DFT results

PBE+D3(BJ) gives SnPt2S6 in P-31m (-2% biaxial strain in the (0001) plane) a lattice parameter a of 6.081 Å, a c-axis length of 5.600 Å, a mass density of 6.493 g cm⁻³, an average nearest-neighbor distance ⟨dNN⟩ of 2.401 Å, a d_min(Sn–first shell) of 2.537 Å and a distance from tin to the furthest atom in its first coordination sphere of 2.537 Å. GGA-PBEsol predicts that NbMoNi6 in P-6m2 (at 2.5 GPa) has a D(E) averaged from about 0.2 eV below to about 0.2 eV above EF of 0.685 states/eV per atom. PET-MAD-S 1.6 (machine-learned potential) predicts that ZrTi2N3 in I4/mmm (+1% biaxial strain in the (001) plane) has a lowest zone-centre optic mode frequency (negative when imaginary) of 160.7 cm-1. GGA-PBEsol predicts that HfCe₂O₆ in Immm has a directional harmonic mean hole mass ⟨1/mh*⟩⁻¹ of 1.490 m_0. r²SCAN gives Ni4N in Pm-3m (+1% biaxial strain in the (110) plane) a total magnetic moment per atom of 0.38 μB/atom. MS2 gives VWTaC3 in P3m1 a D(E) averaged from about 0.2 eV below to about 0.2 eV above EF of 0.465 states/eV per atom. r²SCAN predicts that Zr₂HfCN₂ in I4mm has a D(E) averaged from about 0.2 eV below to about 0.2 eV above EF of 0.241 states/eV per atom. PBEsol+D3 predicts that Al₄As₃Sb in Pmm2 has a calculated smallest valence-to-conduction band gap at the same k-point of 0.769 eV. PBE+U gives FeRb₃As₂O₈ in C2/m a total magnetic moment per atom of 0.00 μB/atom. RPBE+D4 gives GaAs a calculated bandgap of 0.75 eV. In the lab, it shows a band gap of 1.42 eV (cubic, direct). DFT-LDA predicts that Tl2LiSbI6 in Fm-3m (on the lattice of Cs2LiSbI6) has an effective mass of electrons of 0.35 m_0. GGA-PBEsol gives PbRuO3 in Pm-3m (at 2.5 GPa) a total magnetic moment per atom of 0.23 μB/atom. GGA-PBE gives Al₂LuLaO₆ in I4̄2m (+2% uniaxial strain along [110], other dimensions held) (remark: doubtful) a directional harmonic mean hole mass ⟨1/mh*⟩⁻¹ of 1.181 m_0. GGA-PBEsol gives TiZrPb₂O₆ in P4/mmm (remark: doubtful) an effective mass of electrons of 0.75 m_0. LAK gives In5PS4Cl2 in Amm2 an effective mass of electrons of 0.93 m_0. GGA-PBE gives SiGe in R3̄m (+3% uniaxial strain along [11-20], other dimensions held) a strain energy of 8.949 meV atom⁻¹ and a uniaxial stress (tension positive) of 4.236 GPa. GGA-PBE predicts that WC-type NbN in P6̄m2 (+0.5% uniaxial strain along [0001]) has a D(E) averaged from about 0.2 eV below to about 0.2 eV above EF of 0.110 states/eV per atom, a strain energy of 0.555 meV atom⁻¹ and a uniaxial stress (tension positive) of 3.446 GPa. GGA-PBEsol predicts that MoVZrSi₆ in P2 (+1.6% biaxial strain in the (001) plane, other dimensions held) has an average nearest-neighbor distance ⟨dNN⟩ of 2.553 Å, a d_min(Mo–first shell) of 2.561 Å and a distance from molybdenum to the furthest atom in its first coordination sphere of 2.793 Å. PET-MAD-S 1.6 (machine-learned potential) gives Ta3Nb2Ru5 in P4/mmm (remark: doubtful: it relaxed to a cell whose proportions differ from the given one's by over 8%) a V/N of 15.8 Å3/atom. GGA-PBE predicts that AlGa₂P₃ in I4̄m2 (-0.8% biaxial strain in the (001) plane) has a lowest zone-centre optic mode frequency (negative when imaginary) of 96.18 cm-1. r²SCAN gives TiSnPb₂O₆ in P4mm a directional harmonic mean hole mass ⟨1/mh*⟩⁻¹ of 0.621 m_0. GGA-PBE gives hexagonal TiB₂ (remark: without LO-TO splitting) an ω_max(Γ) of 881 cm-1. optB86b-vdW gives a sheet of InGaS2 (+0.5% biaxial strain in its plane) (remark: doubtful) an ionization potential of 6.67 eV. GGA-PBEsol gives FeCoB2 in Pmc21 a V/N of 7.6 Å3/atom.